cubic RbMnFeF6 in F-43m, #216 by r2SCAN+U -> largest atomic moment 4.23 μB, magnetisation 0.00 T, lead of parallel spins over the best other order -117 meV per magnetic atom
rhombohedral Ca3La8Ni8 in R-3m, #166 by DFT (r2SCAN) -> largest atomic moment 0.26 μB, magnetisation 0.00 T, size of the spin polarisation at Fermi level 0.0 %, lead of parallel spins over the best other order -35 meV per magnetic atom
hexagonal AcSe in P63/mmc, #194 by r2SCAN+rVV10 -> largest atomic moment 0.14 μB, magnetisation 0.00 T, size of the spin polarisation at Fermi level 0.0 %, lead of parallel spins over the best other order -50.6 meV per magnetic atom
triclinic Cu3Si2Te2O13 in P-1, #2 by r2SCAN+D4 (remark: the magnetic order is undecided) -> largest atomic moment 0.69 μB, magnetisation 0.03 T, lead of parallel spins over the best other order -10.3 meV per magnetic atom
orthorhombic KCoFeF7 in Imma, #74 by r2SCAN+U -> largest atomic moment 3.92 μB, magnetisation 0.08 T, lead of parallel spins over the best other order -96 meV per magnetic atom
YCoC in P42/mmc by DFT (r2SCAN) -> largest atomic moment 1.30 μB, size of the spin polarisation at Fermi level 0.0 %
tetragonal K5Co2Fe3O10 in P4, #75 by r2SCAN+U -> largest atomic moment 3.66 μB, magnetisation 0.04 T, lead of parallel spins over the best other order -75 meV per magnetic atom
EuFe2Os2B4 in P-4 by DFT-PBE -> largest atomic moment 6.50 μB, magnetisation 0.54 T, size of the spin polarisation at Fermi level 65 %, lead of parallel spins over the best other order -52 meV per magnetic atom
ZrCoGe in Pnma by DFT (r2SCAN) -> largest atomic moment 1.18 μB, magnetisation 0.00 T, size of the spin polarisation at Fermi level 0.0 %, lead of parallel spins over the best other order -10 meV per magnetic atom
monoclinic Fe2V2O5(PO4)2 in C2, #5 by r2SCAN+U -> largest atomic moment 3.91 μB, magnetisation 0.00 T, lead of parallel spins over the best other order -11.5 meV per magnetic atom
B20 FeSi by DFT (r2SCAN) (remark: the magnetic order is undecided) -> largest atomic moment 1.50 μB, magnetisation 0.00 T, size of the spin polarisation at Fermi level 0.0 %, lead of parallel spins over the best other order -2 meV per magnetic atom [experiment: FeSi (phase not stated): saturation moment per atom 0.1 μB (5 K, disordered alloy, per Fe atom, magnetisation measurements)]
CaFeSi2O6 hedenbergite by r2SCAN+U -> largest atomic moment 3.48 μB, magnetisation 0.00 T, lead of parallel spins over the best other order -2 meV per magnetic atom